compound, symmetry, case, functional, remark, result
CaHSBr, P63mc, -, DFT (PBEsol), -, mean atomic volume 25 Å³/atom
ZrP₂O₆F₂, -, "neutral V_F in a sheet, 33-atom cell, from the pure elements", r²SCAN+D3(BJ)-ATM, -, E_form 5.4 eV
In₃Ga₃N₅As, P3m1, -, DFT (r2SCAN), -, lattice parameter a 6.958 angstrom; c-axis lattice parameter 17.38 angstrom
Hf₄Ti₃CN₆, R3m, "Mo_Hf (site 4 of 4), 25% Mo", rev-vdW-DF2, -, "near-Fermi-level density of states (DOS, window half-width ≈ 0.4 eV) 0.422 states/eV per atom"
SbAsTe₃, Pnma, "Bi_Te (next to 1 As and 2 Sb), 1 in 24", r²SCAN+D3(BJ), -, lattice parameter a 10.21 angstrom; cell length b 4.132 angstrom; c-axis lattice parameter 14.85 angstrom; average distance from the dopant site to its 3 nearest neighbors 2.948 angstrom; relative change in volume per atom -0.477 %
NaBa3SrTa3O12, R-3m, -, hybrid DFT (HSE06), -, mean atomic volume 14 Å³/atom
Sn₄S₅SeTe₂, Pm, "Cl_S (site 5 of 5), 1 in 10", r²SCAN+D3(BJ), -, "near-Fermi-level density of states (DOS, window half-width ≈ 0.4 eV) 0.236 states/eV per atom"
hcp metallic silver, -, "Ni_Ag, 1 in 36", hybrid DFT (HSE06), doubtful: it includes the strain energy of another functional's geometry, substitutional energy 1.1 eV